Calculated properties

r2SCAN predicts that a vacancy of O in HfO2 in Pca21 (on the O site with 4 Hf neighbours at a mean 2.18 Å, net spin 1 μB at charge -1 and 0 μB at charge -2) (remark: such energies were too low in their lab check) has a vertical photoionization energy (electron release from charge -2) of 0.96 eV and a vertical emission energy if radiative (hole capture at charge -2) of 3.98 eV. r2SCAN gives Li on In's site in zinc-blende InP in F-43m (in its lowest form at each charge) a transition level above valence band (-1/-2) of 0.20 eV, a pressure coefficient of the transition level's height above the valence band (-1/-2) of -1 meV/GPa and a pressure coefficient of the transition level's depth below the conduction band (-1/-2) of 86 meV/GPa. ωB97M-V/SMD//B3LYP-D4 predicts that H3PO4-assisted hydrolysis of the Si–N bond in the silicon nitride cluster model Si(NH2)F2-NHSiH3 in aqueous solution (associative attack at 1 molar etchant, with 3 more water molecules included explicitly) (remark: this method missed its lab check) has an electronic energy of the reactant complex relative to the separated reactants of -29.0 kJ/mol, an electronic energy of the first transition state relative to the separated reactants (Si-O forms) of -21.8 kJ/mol, an electronic energy of the first intermediate relative to the separated reactants (adduct) of -90.0 kJ/mol, an electronic energy of the second transition state relative to the separated reactants (Si-O forms) of -72.8 kJ/mol, an electronic energy of the second intermediate relative to the separated reactants (adduct) of -101.5 kJ/mol and an electronic energy of the third transition state relative to the separated reactants (2 H transfers) of -75.9 kJ/mol. LC-ωPBE-D3(BJ)/SMD//B3LYP-D4 predicts that the breaking of the Ge-Si bond in a cluster model of SiGe, GeH2(SiH3)-SiH3, on reaction with NH2O⁻ in the aqueous phase (explicit solvation by 3 extra waters, 1 molar etchant, direct channel, not via an adduct) (remark: this method missed its lab check; no saddle was found, so a constrained structure stands in for it) has a Gibbs energy of the first transition state relative to the separated reactants (Ge-O forms and Ge-Si breaks, 25 °C) of 123.0 kJ/mol. ωB97M-V with measured sublimation enthalpies and rev-vdW-DF2's formation energy of the solid gives the reaction MoCl5(g) + 13/2 Si2Cl6(g) → MoSi2(s) + 11 SiCl4(g) (remark: this method missed its lab check) a reaction enthalpy at 298 K of -7.69 eV. r2SCAN gives Co on Al's site at the antiphase boundary on (111) in ScAl3 in Pm-3m, No. 221 (1/2[1-10] translation across the fault plane) a Bader charge of Co (on the site nearest the fault plane) of -0.98 e, a distance from Co to its nearest atom (on the site nearest the fault plane) of 2.739 Å, a Bader charge of Co (far from the fault) of -0.96 e, a distance from Co to its nearest atom (far from the fault) of 2.776 Å and a relaxation volume (far from the fault) of -4.8 Å³. r2SCAN predicts that an ordered alloy with Ge on 1 of 32 Si sites in Si in Fd-3m, No. 227 (electrically neutral I-43m cell of Si31Ge, shear loading along [11-2] on (111), fully relaxed apart from the imposed shear) has a distance between the Si-Ge neighbours that the load stretches most (at 17.5% shear strain) of 2.433 Å, a distance between the Si-Ge neighbours that the load stretches most (at 21% shear strain) of 2.439 Å, a distance between the Si-Ge neighbours that the load stretches most (at 24.5% shear strain) of 2.446 Å, a distance between the Si-Ge neighbours that the load stretches most (at 28% shear strain) of 2.455 Å, a distance between the Si-Ge neighbours that the load stretches most (at 31.5% shear strain) of 2.464 Å and a distance between the Si-Ge neighbours that the load stretches most (at 33.2% shear strain) of 2.469 Å. DD-PBE0 on HSE06 geometries gives a vacant B site (VB) in zinc-blende BN (charge 0, spin 3/2, about Td symmetry, nucleus: B with 4 N at 1.56 Å, 2.88 Å from the atom with the most spin, mean of 12 alike) an isotropic ¹¹B hyperfine coupling a of -0.72 MHz, an axial ¹¹B hyperfine coupling b (A∥ = a + 2b) of 0.31 MHz, a quadrupole coupling eQVzz/h of ¹¹B of 0.01 MHz and a net spin on the atom (in its Voronoi cell) of -0.002 electrons.